| formula | symmetry | theory | calculated band gap [eV] |
|---|---|---|---|
| ordered Si0.25Ge0.75N | Pm | DFT (PBEsol) | 1.10 |